{"formula": "Ga7AlP8", "sg": "F-43m", "xc": "DFT (r2SCAN)", "V/N [Å^3/atom]": 20.3}
{"formula": "monoclinic Be1 F2 H2 O6 S1 Sr2", "sg": "C2, No. 5", "xc": "hybrid DFT (HSE06)", "V/N [Å^3/atom]": 12.3}